[r2SCAN] bcc Mo Σ13 (431)[-111] symmetric tilt grain boundary containing Rh, substituting for Mo 2.3 Å from the boundary plane, one solute atom per 1.01 nm² (remark: this method missed its lab check): energy change on moving the solute from a substitutional site in bulk Mo to the segregation site = -0.58 eV